tetragonal Co9 Si2 Y1 (I4$_1$/amd) was studied in r2SCAN, where its largest atomic magnetic moment equals 1.60 μB, its spontaneous magnetization equals 1.02 T, its magnitude of the spin polarization at the Fermi level equals 38 % and its energy of the lowest non-ferromagnetic order relative to the ferromagnetic state equals 66 meV per magnetic atom. Within r2SCAN+rVV10, Ta4Nb4Ru (I4/mmm) is found to have a crystal density of 12.81 g/cm³, an energy relative to the most stable decomposition products of -5 meV/atom, a cohesion energy of 7.63 eV/atom and a density of states at the Fermi energy of 0.99 per eV per atom. Within r2SCAN, Pd2AuHg (Fm-3m) is found to have an E$_{form}$ of -0.2 eV/atom. NiMnIn2O6 (P21/c) was studied in r2SCAN+rVV10 with independent particles and HSE06's gap, at long wavelengths, where its IPA birefringence Δn(0) in the static limit equals 0.042 and its index of refraction n(λ → ∞) at the independent-particle level equals 2.39.